Within r2SCAN ΔSCF on r2SCAN+rVV10 geometries, a surface O atom (bonded to 2 Si, and to Hf of the adsorbate; 2.3 Å below the adsorbate-free surface's top heavy atom) beside intact adsorbed Hf(OMe)4 on SiO2 (amorphous, 4.1 surface OH per nm²) (coverage 0.69 per nm²) (remark: its lab check passed, but had no case like this; one small patch, and a learned potential made the glass; the surface is metastable, as it has a lower form) is found to have an O 1s core-electron binding energy (CEBE) from the adsorbate-free substrate's vacuum level on a scale anchored to one measured line of 538.30 eV, an O 1s binding energy shift relative to the substrate peak of 0.10 eV, an O 1s XPS shift due to initial-state effects, measured from the substrate's own peak of 0.44 eV and a final-state term of ΔEB(O 1s) relative to the substrate peak of -0.34 eV.
a vacancy on an N site in a TaN(001)/a-SiO2/TaN(001) stack enriched by 4.0 O atoms per square nanometre (in the electrode's outer plane at interface 1, at a site bonded to 5 Ta, 8.0×10¹³ per cm²) was studied in r²SCAN (remark: one site in one model; not checked against measurements), where its ΔEf at the gate-electrode Fermi level, N2 molecules as reference equals 2.47 eV.
Within HSE06, F on O's site next to a vacancy of Si in Si2N2O [Cmc21] (charge -2, spin 1/2, about C1 symmetry, nucleus: F with 1 Si at 1.58 Å, part of the defect, 3.0 Å from the atom with the most spin) (remark: in a test radical the isotropic part was over 25% off the all-electron value) is found to have a ¹⁹F principal hyperfine coupling constant (smallest in magnitude) of 0.15 MHz, a principal fluorine-19 hyperfine coupling of intermediate magnitude of -10.1 MHz, a principal value of A(¹⁹F) with the largest magnitude of -11.4 MHz and a core-polarization contribution to the isotropic ¹⁹F hyperfine constant of -1.26 MHz.
Tetrakis(dimethylamido)zirconium adsorbed on TiN(111) with a full monolayer of O at the next-layer N lattice sites and 1/3 ML H bonded to O (0.93 nm² cell) was studied in r2SCAN+rVV10 (remark: a lower, reacted state exists), where its shortest hydrogen–oxygen distance, from the molecule to the surface equals 2.41 angstrom and its net Bader charge on the adsorbed molecule equals 0.02 e.
An As_i center in C-type Dy2O3 was studied in HSE06 (remark: a lower state may be missing; the host's gap may be too narrow; this method missed its lab check; 4f levels left out), where its charge-state transition level (+/3+) referenced to the VBM equals 2.86 eV, its charge-state transition level (+/3+) under the CBM equals 2.61 eV, its charge-state transition level (-/+) referenced to the VBM equals 3.54 eV, its charge-state transition level (-/+) under the CBM equals 1.93 eV, its charge-state transition level (3-/-) referenced to the VBM equals 4.01 eV and its charge-state transition level (3-/-) under the CBM equals 1.46 eV.
A knocked-on oxygen atom in HfO2 (monoclinic baddeleyite structure, axes a < b < c, β = 99°, bonded to 3 Hf, 192-atom cell at 0 K, kicked about 3° off the line of one of its bonds, away from that neighbour, 33° from pointing at a bonded neighbour, 112° from the c axis, on a line that passes 1.0 Å from the O atom 2.3 Å ahead, one trajectory after a recoil of 29.7 eV) was studied in r2SCAN molecular dynamics, where its instantaneous KE of the primary recoil (t = 2.97 fs) equals 25.34 eV, its instantaneous KE of the primary recoil (t = 4.18 fs) equals 20.62 eV, its instantaneous KE of the primary recoil (t = 5.45 fs) equals 15.12 eV, its instantaneous KE of the primary recoil (t = 8.44 fs) equals 12.19 eV, its instantaneous KE of the primary recoil (t = 12.98 fs) equals 9.46 eV and its instantaneous KE of the primary recoil (t = 19.21 fs) equals 6.62 eV.
InP (F-43m) with C replacing 3.7% of the In atoms (7.3×10²⁰ cm⁻³) (periodic array of neutral dopants, at the undoped r2SCAN+rVV10 lattice, site symmetry 3m, no spin-orbit coupling) was studied in TASK on r2SCAN geometries (remark: not checked against measurements; another form is close in energy, and other methods may prefer it; the conduction band edge is ill-defined), where its dopant-induced shift of the lowest split conduction-band-edge level in the minority spin channel equals -0.715 eV, its spectral weight carried by the lowest level split from the bottom of the conduction band, for minority spin equals 15 %, its ΔE on doping, 2nd-lowest split CBM level (minority spin) equals -0.368 eV, its spectral weight of the 2nd-lowest sublevel of the split CB edge for minority spin equals 26 %, its shift on doping of the third-lowest level into which the conduction band edge splits (minority spin) equals 0.306 eV and its spectral weight of the third-lowest level into which the conduction band edge splits (minority spin) equals 51 %.
A Mg_Hf center in HfZrO4 [Pc, #7] (net spin 1 μB at charge +1 and 0 μB at charge 0, in a metastable form at charge 0) was studied in DD-r2SCAN (remark: the same atoms are lower as another defect; such values missed their lab check), where its ħΩ (charge +1, +1/0 configuration coordinate) equals 34 meV, its relaxation energy in charge state 0, from the equilibrium geometry of charge state +1 equals 1.57 eV, its electron–phonon coupling strength (Huang–Rhys factor) in charge state 0, from the geometry of charge state +1 equals 37, its ħΩ (charge 0, +1/0 configuration coordinate) equals 38 meV and its 0 K emission peak width (FWHM) for capture of a CBM electron by the +1 charge state equals 0.62 eV.
Al diffusion via vacancies in NbC [Fm-3m, #225] (on Nb's site, paired with a vacancy of Nb) was studied in PBEsol on r2SCAN geometries (remark: not checked against measurements; the ideal crystal is unstable in this method), where its binding energy of the solute–vacancy pair (positive values mean binding) equals -0.06 eV.
KGa [Pnma, #62] (r2SCAN structure, axes b < c < a) was studied in LAK, where its Sharvin conductance per unit area through the (001) plane equals 0.0433 ×10¹⁵ S/m², its Sharvin conductance per unit area through the (100) plane equals 0.0377 ×10¹⁵ S/m², its Sharvin conductance per unit area through the (010) plane equals 0.257 ×10¹⁵ S/m², its Sharvin conductance per unit area through the (110) plane equals 0.235 ×10¹⁵ S/m², its Sharvin conductance per unit area through the (101) plane equals 0.0441 ×10¹⁵ S/m² and its Sharvin conductance per unit area through the (011) plane equals 0.211 ×10¹⁵ S/m².
Within LAK on r2SCAN geometries, an In atom (bonded to 4 O; to 5 O without the defect; 2.43 Å from the defect) at an O vacancy holding one H (charge +1; as H on metal; the missing O was bonded to 3 In; nearest metals In at 2.1 Å, In at 2.2 Å, In at 2.4 Å, In at 3.1 Å and In at 3.2 Å) in amorphous In-Ga-Zn-O (In:Ga:Zn = 4:2:3) (remark: such values missed their lab check, which had only other elements; a learned potential made the glass) is found to have a ¹¹⁵In C_Q of 193 MHz.
Within DLPNO-CCSD(T)/CBS//B3LYP-D4 plus ωB97M-V/SMD solvation with no outer waters, complex formation in water (H3PO4 + [MoO4]²⁻ → [MoO2(PO4)(OH)(H2O)]²⁻) (ligand, in any protonation state: phosphate) (remark: not checked against measurements, and ωB97M-V/SMD's mean absolute error on binding constants is 8.1 log units) is found to have a base-10 logarithm of the equilibrium constant at 25 °C of 6.9.
W(CO)6 adsorbed on hydroxylated bixbyite Y2O3(111), with 3.1 bridging OH per nm² (coverage 0.52 per nm², intact) was studied in r2SCAN+rVV10, where its shortest adsorbate–surface O–Y distance equals 2.37 angstrom, its shortest adsorbate–surface C–O distance equals 1.36 angstrom, its shortest H-bond distance r(H···O), surface-donated equals 2.03 angstrom, its maximum adsorption-induced W–C bond length change equals 0.204 angstrom and its maximum adsorption-induced C–O bond length change equals 0.119 angstrom.
gaseous HfI⁻ (triplet, anion of: hafnium monoiodide) was studied in r2SCAN-D4//ωB97X-D3(BJ) (remark: the singlet is spin-contaminated, so the true gap is probably about twice this), where its E(singlet) − E(triplet) equals 0.18 eV.
Within rev-vdW-DF2, the reaction CH2C(N)CH2O* + O* → CH2C(N)CHO* + OH* on Cu(111) (remark: this method missed its lab check) is found to have an activation energy Ea (reference: reactants adsorbed separately) of 1.00 eV.
Within PBEsol, a superlattice built from repeated rutile TiO2/HfO2 (001) bilayers (2 and 1 cation planes in turn, stress-free, space group P21/c, the ideal rutile cell's axes a ≤ b, single domain at 0 K and fixed strain) (remark: the same calculation in r2SCAN+rVV10 missed its lab check; the rutile cell can't hold a distortion that may lower it; functionals give different space groups; undoped rutile TiO2 comes out much too soft) is found to have a relative permittivity perpendicular to the layers, evaluated between ±1 MV/cm of 96.4, a ΔP⊥ at an out-of-plane field of 1 MV/cm of 8.45 μC/cm2 and an energy-storage density W at E = 1 MV/cm (E ⊥ layers) of 4.18 J/cm³.
A C atom (in C4H9S; bonded to 3 H and C) of reacted BuSH (split into C4H9S (on Rh) and H (on Rh)) on bare Rh(111) (coverage 1.01 per nm²) was studied in RPBE ΔSCF on r2SCAN+rVV10 geometries (remark: its lab check passed, but had no case like this; other products may be lower), where its binding energy of the C 1s photoemission line (zero at the Fermi level, calibrated using one measured line) equals 284.49 eV.
the coincidence interface of Cu(111) with Ru(0001) (matched at 13:12 surface cells, rotated by 16.1°, Ru strained by -2.7% and -2.7%) was studied in r²SCAN (remark: not checked against measurements; an idealized interface), where its work of cleaving inside the Cu, leaving its interfacial layer attached equals 3.22 J m⁻².
Within PBEsol, the (1 1 10)[1-10] symmetric tilt boundary of C11b-WSi2 (remark: not checked against measurements) is found to have an EGB of 2.332 J m⁻².
Within HSE06 on r2SCAN geometries, an O atom (bonded to 1 In, 1 Ga and 2 Zn at 1.83 to 2.42 Å) in a-InGaZnO4 (low density, 4.75 g/cc) (defect-free, quenched sample 7) (remark: such values missed their lab check; a learned potential made the glass) is found to have an electric quadrupole coupling constant C_Q of the O-17 nucleus of -3.33 MHz.
A Cr_Ga center in β-Ga2O3 [C2/m, #12] (charge +2, spin 1/2, on the Ga site with 4 O at a mean 1.84 Å, about Cs symmetry, nucleus: Cr with 4 O at 1.67 to 1.71 Å, part of the defect and with the most spin) was studied in DD-PBE0 on HSE06 geometries (remark: transition-metal guests' couplings missed their lab check; the orbital term is left out, and may be large), where its A_iso(⁵³Cr) equals 16.2 MHz and its b(⁵³Cr) (hyperfine convention A∥ = a_iso + 2b) equals -23.3 MHz.
Within r2SCAN+rVV10//rev-vdW-DF2, atomic O on Cp-precovered Ru(0001) (1.9 Cp/nm²) (1.59 nm² cell) (remark: the same calculation in rev-vdW-DF2 missed its lab check on clean surfaces) is found to have an E_f (vs. H2O(g), H2(g)) of -0.64 eV.
an isolated system of one neutral nickel atom and one neutral tantalum atom (lowest electronic state found, head-on collision, by centre-of-mass energy) was studied in scalar-relativistic PBE0 (remark: not checked against measurements), where its closest-approach distance at 300 eV equals 0.847 angstrom, its closest-approach distance at 1000 eV equals 0.643 angstrom and its closest-approach distance at 3000 eV equals 0.469 angstrom.
Within optB88-vdW//rev-vdW-DF2, the reaction Co(Me-amd)* + H* → Co* + HMe-amd* on Al/Co-terminated CoAl(110) (HMe-amd: N,N'-dimethylacetamidine, Me-amd: N,N'-dimethylacetamidinate) (remark: the same calculation in rev-vdW-DF2 missed its lab check; the program warned about an electronic state) is found to have an activation energy Ea (reference: reactants adsorbed separately) of 1.41 eV.
Within PBE0-D3(BJ), the gas-phase reaction Fe(iPr-fmd)3 → Fe(iPr-fmd)2 + iPr-fmd (iPr-fmd: N,N'-diisopropylformamidinato) (remark: a ground state's spin is unsure) is found to have a smallest Fe-N interatomic distance to the leaving ligand in the reactant of 2.112 angstrom, a longest Fe–N distance to the leaving group in the reactant of 2.119 angstrom, a total bond order to the leaving ligand (Wiberg-Mayer analysis) of 0.66, a net Bader charge on the leaving group in the reactant of -0.60 e and an electronic bond dissociation energy without fragment relaxation of 279 kJ/mol.
Within DD-r2SCAN, a Cu_Si center in 4H-SiC (on the hexagonal site of Si, net spin 2 μB at charge -1 and 1 μB at charge -2) (remark: such barriers missed their lab check, and real ones can be far lower) is found to have a Marcus-theory energy barrier to electron capture, initial charge -1 of 1.23 eV.
Within PBEsol on HSE06 geometries, the model's only O atom bonded to two In and two Zn in the amorphous InGaZnO4 in a stack of amorphous SiO2 on amorphous InGaZnO4 (model 2) (remark: atoms' shifts narrowly missed their lab check; one small model of the interface) is found to have an initial-state XPS shift of the O 1s line relative to its mean position within the amorphous InGaZnO4 of -0.42 eV.
Within DD-r2SCAN + one-dimensional multiphonon theory with HSE06 coupling, P on Ga's site in zinc-blende GaAs [F-43m] (net spin 0 μB at charge +2 and 1 μB at charge +1) (remark: other routes probably dominate; depends on where the coupling is taken; such values missed their lab check badly, and real capture can be far faster) is found to have a hole capture cross-section σp at 300 K via direct multiphonon emission, defect charge q = +1 before capture of 2e-20 cm².
An O atom (neighbours Ga at 1.86 Å (which has 4 O), Ga at 1.86 Å (3 O), Zn at 2.00 Å (4 O); 2.9 Å from the defect) at an O vacancy (charge +1; the missing O was bonded to 2 Ga and 1 Zn; nearest metals Ga at 1.7 Å, Ga at 1.9 Å, Zn at 2.6 Å, Zn at 2.8 Å and Ga at 3.3 Å) in amorphous oxide of Ga and Zn in the atomic ratio 1:1 was studied in LAK on r2SCAN geometries (remark: a learned potential made the glass; it may ionize in a larger cell; this form is never the stable one in HSE06), where its spin-up minus spin-down s-electron count in the atomic PAW sphere equals 0.008 electrons and its l = 1 projected spin population in the atom's PAW augmentation sphere equals 0.071 electrons.
An O atom (bonded to 2 In and 1 Ga; 3.40 Å from the defect) at an O vacancy (charge 0; the missing O was bonded to 2 In, 1 Ga and 1 Zn; nearest metals Zn at 1.4 Å, In at 2.3 Å, In at 2.4 Å, Ga at 2.4 Å and Zn at 3.5 Å) in amorphous In-Ga-Zn-O (In:Ga:Zn = 2:1:1) was studied in r²SCAN (remark: not checked against measurements; a learned potential made the glass; it may ionize in a larger cell; with the core hole its sign may differ), where its ΔEB(O 1s, initial state) with respect to the pristine-film O average equals -0.59 eV and its O 1s binding energy shift without final-state effects, relative to the same atom in the absence of the defect equals 0.04 eV.
Within LAK on r2SCAN geometries, 3C-SiC (space group F-43m) doped with 1.8×10²¹ cm⁻³ B occupying 3.7% of the Si sites (periodic array of neutral dopants, at the undoped r2SCAN lattice, no spin-orbit coupling) (remark: not checked against measurements) is found to have a depth of the Fermi level below the VBM (pristine host, same hole density, compensating jellium) of 0.184 eV.
the reaction Ru(chd)(CO)3* → Ru(cyclo[CH2CHCHCHCHCH])(CO)3* + H* on Al-terminated RuAl(100) (chd: 1,3-cyclohexadiene) was studied in harmonic transition-state theory on optB88-vdW//rev-vdW-DF2 (remark: the same calculation in rev-vdW-DF2 missed its lab check on barriers; an adsorbed state has a lower form, perhaps behind a barrier; the barrier may be too low, as DFT didn't follow the whole path), where its decadic logarithm of the forward rate coefficient in s⁻¹ at 200 °C equals 8.1, its decadic logarithm of the forward rate coefficient in s⁻¹ at 300 °C equals 9.2 and its decadic logarithm of the forward rate coefficient in s⁻¹ at 400 °C equals 10.0.